Computed values

1. SrMgZn2Ge2 (P-3m1), neutral Mg(Ge), 24-atom cell: DFT-HSE06 density of electronic states g(E) within roughly 0.4 eV on either side of the Fermi level 0.217 states/eV per atom
2. gamma-zirconium monohydride, Hf(Zr), 6.25% Hf: DFT-r2SCAN density of electronic states g(E) within roughly 0.4 eV on either side of the Fermi level 0.486 states/eV per atom
3. Sr2Ca2Au (C2/m), neutral V(Ca) (site 2 of 2), 30-atom cell: optB88-vdW (remark: doubtful: a label or description may not fit the structure that was computed) density of electronic states g(E) within roughly 0.4 eV on either side of the Fermi level 0.945 states/eV per atom
4. Ag2ZnGeTe4 (I-42m), neutral V(Zn), 32-atom cell: TASK density of electronic states g(E) within roughly 0.4 eV on either side of the Fermi level 0.364 states/eV per atom
5. ScHfPd6 (P6_3/mmc), La(Sc), 1 in 4: r2SCAN+SOC density of electronic states g(E) within roughly 0.4 eV on either side of the Fermi level 0.360 states/eV per atom
6. Ti5Si (R32), neutral V(Si), 24-atom cell: DFT-r2SCAN density of electronic states g(E) within roughly 0.4 eV on either side of the Fermi level 1.002 states/eV per atom
7. Sc2Co3Si (P6_3/mmc), Ge(Si), 1 in 6: MS-B86bl density of electronic states g(E) within roughly 0.4 eV on either side of the Fermi level 0.927 states/eV per atom
8. Cu9Al4 (P-43m), neutral Cu vacancy (site 4 of 6), 52-atom cell: DFT-r2SCAN density of electronic states g(E) within roughly 0.4 eV on either side of the Fermi level 0.202 states/eV per atom
9. Nb4AlC3 (P6_3/mmc), P(C) (site 1 of 2), 4.17% P: DFT-HSE06 density of electronic states g(E) within roughly 0.4 eV on either side of the Fermi level 0.267 states/eV per atom
10. titanium tritelluride (P2_1/m): SCAN+rVV10 density of electronic states g(E) within roughly 0.4 eV on either side of the Fermi level 0.342 states/eV per atom
11. Pt2Al3 (P-3m1): HSE12s density of electronic states g(E) within roughly 0.4 eV on either side of the Fermi level 0.155 states/eV per atom
12. RuRh5Pd2 (I4/mmm): optPBE-vdW density of electronic states g(E) within roughly 0.4 eV on either side of the Fermi level 1.325 states/eV per atom
13. Si4CGe3 (Pmm2), Bi(Si) (site 8 of 8), 6.25% Bi: DFT-r2SCAN density of electronic states g(E) within roughly 0.4 eV on either side of the Fermi level 0.092 states/eV per atom
14. Nb4O5 (P4_2/nmc): LDA (VWN)+SOC density of electronic states g(E) within roughly 0.4 eV on either side of the Fermi level 0.326 states/eV per atom
15. CaNiCuSi2 (I-4m2), neutral V(Ca), 25-atom cell: r2SCAN+rVV10 density of electronic states g(E) within roughly 0.4 eV on either side of the Fermi level 0.481 states/eV per atom
16. InAl3B4As8 (Cm), P(As) (site 7 of 8), 1 in 24: DFT-r2SCAN density of electronic states g(E) within roughly 0.4 eV on either side of the Fermi level 0.063 states/eV per atom
17. Hf2ZrC3 (P-1), Sc(Zr), 1 in 4: DFT-HSE06 density of electronic states g(E) within roughly 0.4 eV on either side of the Fermi level 0.143 states/eV per atom
18. Cu2HgSnSe3Te (Cm), neutral V(Sn), 32-atom cell: DFT-r2SCAN density of electronic states g(E) within roughly 0.4 eV on either side of the Fermi level 0.479 states/eV per atom
19. Pd2Au (I4/mmm), Cd substituting for Au, 1 in 9: BEEF-vdW density of electronic states g(E) within roughly 0.4 eV on either side of the Fermi level 1.133 states/eV per atom
20. AuCu14Al (Amm2), neutral Au(Cu) (site 2 of 7), 48-atom cell: DFT-PBEsol density of electronic states g(E) within roughly 0.4 eV on either side of the Fermi level 0.308 states/eV per atom
21. Nb3Ni2 (I4/mmm), neutral V(Ni), 25-atom cell: MVS density of electronic states g(E) within roughly 0.4 eV on either side of the Fermi level 0.925 states/eV per atom
22. VW2 (I4/mmm), Sn(V), 1 in 9: DFT-HSE06 density of electronic states g(E) within roughly 0.4 eV on either side of the Fermi level 0.460 states/eV per atom
23. C49 TiSi2 (Cmcm): DFT-HSE06 density of electronic states g(E) within roughly 0.4 eV on either side of the Fermi level 0.213 states/eV per atom
24. LaRh3Ga2 (P6/mmm), Sr(La), 1 in 6: DFT-PBEsol density of electronic states g(E) within roughly 0.4 eV on either side of the Fermi level 0.510 states/eV per atom
25. Mo3Se3I (R-3), neutral V(Mo), 28-atom cell: GFN1-xTB (tight binding) density of electronic states g(E) within roughly 0.4 eV on either side of the Fermi level 0.945 states/eV per atom
26. infinite-layer CaCuO2: r2SCAN+SOC density of electronic states g(E) within roughly 0.4 eV on either side of the Fermi level 0.176 states/eV per atom
27. WCoGe (P31m), Sn(Ge) (9-fold site), 1 in 9: optB88-vdW density of electronic states g(E) within roughly 0.4 eV on either side of the Fermi level 1.033 states/eV per atom, spin polarization ratio near the Fermi energy -12.48 %, net spin magnetization integrated over the cell 8.221 μ_B, largest on-site spin moment 0.681 μ_B
28. Hf3Zr3TiN8 (R-3m), neutral C(i), 60-atom cell: DFT-HSE06 density of electronic states g(E) within roughly 0.4 eV on either side of the Fermi level 0.154 states/eV per atom
29. La4Cu3S4O4 (Fmm2), neutral V(O) (site 1 of 2), 30-atom cell: HISS density of electronic states g(E) within roughly 0.4 eV on either side of the Fermi level 0.000 states/eV per atom
30. Mo3Rh5 (Amm2): OFR2 density of electronic states g(E) within roughly 0.4 eV on either side of the Fermi level 0.793 states/eV per atom
31. HfIrCuAl (F-43m), vanadium substituting for Hf, 1 in 8: mBEEF density of electronic states g(E) within roughly 0.4 eV on either side of the Fermi level 0.531 states/eV per atom
32. ReAgF6 (R-3), neutral Ag(i), 32-atom cell: DFT-r2SCAN density of electronic states g(E) within roughly 0.4 eV on either side of the Fermi level 0.390 states/eV per atom, spin polarization ratio near the Fermi energy 99.98 %, net spin magnetization integrated over the cell 9 μ_B, largest on-site spin moment 2.010 μ_B